DFT results

HfTiS₂Se₂, two-dimensional (2D) nanosheet by r2SCAN -> ionization energy 5.86 eV